We ran optB88-vdW on HfTi2PdNi3P4 (Pm) (at 2 GPa) and found that its near-Fermi-level density of states (DOS, window half-width ≈ 0.4 eV) is 0.381 states/eV per atom.
We ran LDA on ZrPt$_{4}$S$_{7}$Se$_{3}$ (No. 156) and found that its near-Fermi-level density of states (DOS, window half-width ≈ 0.4 eV) is 0.127 states/eV per atom.
We ran PBEsol on V$_{5}$C$_{6}$ (No. 65) (on the lattice of V5B6) and found that its near-Fermi-level density of states (DOS, window half-width ≈ 0.4 eV) is 0.563 states/eV per atom.
We ran rVV10 on C12H12Cl4AuN2 (P-1) (at 2 GPa) and found that its near-Fermi-level density of states (DOS, window half-width ≈ 0.4 eV) is 0.096 states/eV per atom.